Computed values

r2SCAN+rVV10 gives an isolated slab with 6 metal-atom layers built from bulk P21/c ZrO$_{2}$ in the (001) orientation (Cl substituted for O at 2 Cl per O, 1 O replaced per 27 Å² on each face) (remark: not checked against measurements) a surface stress along the cell's 5.13 Å edge (positive if tensile) of 0.24 N/m, a surface stress perpendicular to the cell's 5.13 Å edge (positive if tensile) of -3.57 N/m and a magnitude of the shear surface stress along the cell's 5.13 Å edge of 1.60 N/m.